{"compound": "tetragonal magnesium tin nitride (MgSnN₂)", "space_group": "I-42d", "method": "PET-OMAD-S+D3(BJ) (machine-learned potential)", "lowest ω_opt(Γ) (< 0 if imaginary) [cm-1]": 158.8}
{"compound": "trigonal GaIn₂As₂Sb", "space_group": "P-3m1", "system": "-2.4% biaxial strain in the (0001) plane, other dimensions held", "method": "r2SCAN", "lowest ω_opt(Γ) (< 0 if imaginary) [cm-1]": 66.05}
{"compound": "trigonal WTaC", "space_group": "P3m1", "method": "PBEsol", "lowest ω_opt(Γ) (< 0 if imaginary) [cm-1]": 139.6}
{"compound": "2H-silver gallate", "space_group": "P6₃/mmc", "method": "PBEsol", "lowest ω_opt(Γ) (< 0 if imaginary) [cm-1]": 39.60, "mean high-frequency relative permittivity": 6.235, "n_avg (long-wavelength limit, mean over directions)": 2.497}
{"compound": "rhombohedral ordered MgSe₀.₂Te₀.₈", "space_group": "R3m", "method": "MACE-MPA-0 (machine-learned potential)", "lowest ω_opt(Γ) (< 0 if imaginary) [cm-1]": 25.16}
{"compound": "δ-SnAu", "system": "-2% uniaxial strain along [11-20]", "method": "PBEsol", "lowest ω_opt(Γ) (< 0 if imaginary) [cm-1]": 53.72}
{"compound": "CoTa2", "space_group": "Fm-3m", "method": "SevenNet-0 (machine-learned potential)", "lowest ω_opt(Γ) (< 0 if imaginary) [cm-1]": 96.13}
{"compound": "tetragonal SrReSbBi", "space_group": "I4/mmm", "method": "MACE-MPA-0 (machine-learned potential)", "remark": "doubtful: it relaxed to a cell whose proportions differ from the given one's by over 8%", "lowest ω_opt(Γ) (< 0 if imaginary) [cm-1]": -100.5}